DFT results

When an Al-on-In substitution (Al_In) in bixbyite In2O3 (space group Ia-3) (charge +1, spin 1/2, on the In site with 6 O at a mean 2.19 Å, about C2 symmetry, nucleus: In with 6 O at 2.12 to 2.24 Å, 5.1 Å from the atom with the most spin, mean of 2 alike) is calculated with r²SCAN on HSE06 geometries (remark: the isotropic part lacks core polarization), the Fermi contact hyperfine parameter a of ¹¹⁵In is -9.12 MHz and the axial component of the ¹¹⁵In hyperfine tensor, (A∥ − a_iso)/2 is 0.44 MHz.
We ran DD-PBE0 on HSE06 geometries on a Se-on-O substitution (Se_O) in InGaZnO4 (space group P2/m) (Ga and Zn ordered in rows, charge +3, spin 1/2, on the O site with 1 Ga and 3 In at a mean 2.15 Å, about C1 symmetry, nucleus: In with 6 O at 2.14 to 2.22 Å, 4.19 Å from the atom with the most spin) (remark: this charge is never the stable one; the isotropic part lacks core polarization) and found that its Fermi contact hyperfine parameter a of ¹¹⁵In is 40.1 MHz and its axial component of the ¹¹⁵In hyperfine tensor, (A∥ − a_iso)/2 is 7.88 MHz.